La2YMg (I4/mmm); r2SCAN meta-GGA; net magnetic moment: 0.00 μB per atom